First-principles data

DD-PBE0 on HSE06 geometries predicts that the Cl_C-Si_C associate in 4H-SiC (4H polytype, charge +2, spin 1/2, on the hexagonal site of C and the quasi-cubic site of C, about Cs symmetry, nucleus: Si with 4 Si at 2.13 to 2.17 Å, part of the defect, 3.41 Å from the atom with the most spin) has a net unpaired spin inside the atomic Voronoi polyhedron of 0.000 electrons.
HSE predicts that the Sr_Hf-Cu_i associate in monoclinic HfO2 (charge 0, spin 1/2, about C1 symmetry, nucleus: Hf with 7 O at 2.04 to 2.24 Å and 1 Cu at 2.55 Å, 2.55 Å from the atom with the most spin) has a net unpaired spin inside the atomic Voronoi polyhedron of -0.006 electrons and a d contribution to the site's PAW-sphere spin magnetisation of -0.005 electrons.
HSE predicts that the Au_Si-In_Si associate in diamond cubic Si in Fd-3m, no. 227 (charge -1, spin 1/2, about Cs symmetry, nucleus: Si with 3 Si at 2.33 to 2.36 Å and 1 In at 2.54 Å, 4.57 Å from the atom with the most spin, mean of 2 alike) has a net unpaired spin inside the atomic Voronoi polyhedron of 0.027 electrons, a s-projected spin magnetization within the atom's PAW sphere of 0.002 electrons and a p-projected spin magnetization within the atom's PAW sphere of 0.011 electrons.